{"formula": "bare GaP(110)", "case": "etch step *PH2 + *PH → *P + PH3(g) (PH3 forming from PH2 and a neighbouring PH; once the site has reacted with 3 HBr), 1.25 nm² cell", "xc": "r²SCAN+rVV10", "P-H distance at the transition state (a bond that the reaction forms) [Å]": 1.90, "scissile P–H bond length in the transition structure [Å]": 1.63, "transition-state P-Ga bond length, shorter of the two bonds broken [Å]": 2.40, "P···Ga distance in the TS, longer of the two bonds that break [Å]": 3.09, "lower-bound value of the transition structure's imaginary frequency [cm⁻¹]": 973}
{"formula": "InGaZnO4 (indium gallium zinc oxide)", "sg": "P2/m", "case": "N_O-Si_Ga, cation-ordered structure, O site coordinated by 2 Ga + 2 Zn (mean distance 2.03 Å), total magnetic moment 1 μB for q = +1 and 0 μB for q = 0", "xc": "r²SCAN", "mass-weighted atomic displacement between the relaxed +1 and 0 charge states [amu^½ Å]": 3.96, "max. atomic displacement, +1/0 [Å]": 0.40}
{"formula": "the reaction SiH2I2* → SiHI2* + H* on Si-terminated CoSi2(111) precovered with 6.3 CH2CHCH2 per nm²", "case": "1.12 nm² cell", "xc": "harmonic transition-state theory on optB88-vdW//rev-vdW-DF2", "remark": "the same calculation in rev-vdW-DF2 missed its lab check on clean surfaces' barriers; the surface itself rearranges; the layer rearranges into a higher form than its reference, and a lower one may exist; the search may have missed a lower arrangement of the layer; the barrier may be too low, as DFT didn't follow the whole path; may be too fast, as any rise to the separated fragments isn't counted", "log10(kf/s⁻¹) at 200 °C": -6.0, "log10(kf/s⁻¹) at 300 °C": -2.7, "log10(kf/s⁻¹) at 400 °C": -0.4, "log10 of the reactive uptake coefficient at 300 °C, excluding site blocking by the layer": -14.3}
{"formula": "glassy GeSe", "case": "reaction Ge-Ge + H2 → Ge-H + H-Ge of one molecule with one Ge-Ge bond, at one 2.52 Å bond picked as typical, with the attacked Ge bonded to 4 Ge, and the leaving Ge to 2 Se and 2 Ge at angles of 85°, 114° and 120° to the bond", "xc": "r²SCAN+rVV10", "remark": "a learned potential made the glass", "zero-point correction ΔE_ZPE for the intact molecule adjacent to the bond before reaction (vs. isolated molecule and pristine glass) [eV]": 0.10}
{"formula": "interstitial C near the interface of nitrided SiO2 on the polar faces of 4H-SiC", "case": "5.4 Å into the 4H-SiC from interface 2, the C face, (000-1), of 4H-SiC against nitrided SiO2, bonded to 1 C + 2 Si at charge +2, bonded to 4 Si at charge -2, Fermi level at the VBM of 4H-SiC, against graphite", "xc": "HISS", "remark": "one site in one model; the defect moves or rebonds away from this site; its depth differs with its charge; not checked against measurements", "defect formation energy in charge state -2 [eV]": 13.01}
{"formula": "amorphous Ta2O5 with 4.7 OH per nm²", "case": "reaction O-H* + O-Hf(C5H5)(NMe2)2* → (O)2Hf(C5H5)(NMe2)* + HNMe2 (later ligand exchange; following O-H* + HfCp(NMe2)3 → O-Hf(C5H5)(NMe2)2* + HNMe2; the grafted Hf is bonded to one O of the surface), 1.27 nm² cell", "xc": "r²SCAN+rVV10", "remark": "one patch of a glass that a learned potential made; the starting surface has a lower form", "d_Hf–O (newly formed bond, final state) [Å]": 1.94}
{"formula": "one Ar atom on free-standing graphene with a Stone-Wales defect", "xc": "rev-vdW-DF2 on r²SCAN+rVV10 geometries", "remark": "r2SCAN+rVV10 missed its lab check on the few such cases measured; bonds of the sheet break open; partly strain, at r2SCAN+rVV10's lattice constant", "energy of the penetration transition state with respect to the free gas [eV]": 13.65, "energy barrier Eb for crossing the membrane from the physisorption well [eV]": 13.75}
{"formula": "reaction chd* → cyclo[CH2CHCHCHCHCH]* + H* on Ru(0001) precovered with 2.5 acac per nm²", "case": "1.59 nm² cell, acac: acetylacetonate, chd: 1,3-cyclohexadiene", "xc": "RPBE//rev-vdW-DF2", "remark": "the reactant is unbound in this method, so this means little", "forward barrier Ea,fwd, referenced to the adsorbed reactant [eV]": 0.03}